trigonal KTlNiCl6 [P-31c] | r²SCAN+U+rVV10 | E_f -1.23 eV/atom
monoclinic Li2AlB5O10 [P21/c] | r2SCAN | E_f -2.69 eV/atom
tetragonal Nb2MoRu [P4/mmm] | r2SCAN | E_f -0.28 eV/atom
Ag2Ga [Cmcm] | r2SCAN | E_f 0.01 eV/atom
orthorhombic LuO(NO3) [Aem2] | r²SCAN+rVV10 | E_f -1.82 eV/atom
Mn5Pd6Cu [Immm] | r2SCAN | E_f -0.50 eV/atom
Ti6Ru7Al16 [Fm-3m] | r2SCAN | E_f -0.59 eV/atom
monoclinic Rb2NpI4Br2 [C2/m] | r²SCAN+U | E_f -1.58 eV/atom
CaNi2H6 [P6/mmm] | r2SCAN | E_f -0.33 eV/atom
VCo4Pt [P6/mmm] | r2SCAN | E_f -0.09 eV/atom
monoclinic K3NaZr2Te6 [C2/m] | r²SCAN+rVV10 | E_f -1.21 eV/atom
La2YRh4Sn3 [P-4m2] | r2SCAN | E_f -0.84 eV/atom
Fe2VCl8 [C2/m] | r²SCAN+U+rVV10 | E_f -1.17 eV/atom
monoclinic Li2ZnF4 [C2/m] | r2SCAN | E_f -2.90 eV/atom
monoclinic BaTiSi2O7 [C2] | r2SCAN | E_f -3.10 eV/atom
orthorhombic TaNiPt2 [Pmmn] | r2SCAN | E_f -0.70 eV/atom
orthorhombic SnGeAs2 [Ima2] | r2SCAN | E_f 0.03 eV/atom
Ba11Bi9O30 [P-1] | r2SCAN | E_f -2.04 eV/atom
L10 PtZn | r2SCAN | E_f -0.59 eV/atom
Sc4ZrAu5 [Pmmm] | r2SCAN | E_f -0.79 eV/atom
tetragonal Pd9PtAl2 [P4/mmm] | r2SCAN | E_f -0.42 eV/atom
C13H12Br2N2OZn [P-1] | r²SCAN+rVV10 | E_f -0.13 eV/atom
hexagonal Sc3CrGa3Ge2 [P-62m] | r2SCAN | E_f -0.60 eV/atom
TaNb2Sn [P42/mmc] | r2SCAN | E_f -0.18 eV/atom